Computed values

Task: estimate the r2SCAN result for In2NiDy (space group Cmcm, #63).
Answer: net magnetization 1.25 μ_B/atom

Task: estimate the LDA result for a (001) slab of Mn2Ge (space group I4/mmm, #139) (12.3 Å thick layer).
Answer: net magnetization 2.13 μ_B/atom